{"compound": "C18H19BrO2", "space_group": "P21, monoclinic", "method": "r2SCAN+rVV10", "C 2p orbital occupancy per atom": 2.8, "barycentre of the filled part of the C 2p band referenced to the valence band edge Ev [eV]": -5.20, "H 1s orbital occupancy per atom": 0.7, "barycentre of the filled part of the H 1s band referenced to the valence band edge Ev [eV]": -5.57, "O 2p orbital occupancy per atom": 4.3, "barycentre of the filled part of the O 2p band referenced to the valence band edge Ev [eV]": -4.66}
{"compound": "As1 In1 N2 Ti4", "space_group": "P-6m2, hexagonal", "method": "r2SCAN", "As 4s orbital occupancy per atom": 1.6, "As 4s-band center vs. EF (occupied states) [eV]": -11.83, "As 4p orbital occupancy per atom": 3.7, "As 4p-band center vs. EF (occupied states) [eV]": -3.84, "N 2p orbital occupancy per atom": 4.1, "N 2p-band center vs. EF (occupied states) [eV]": -5.62}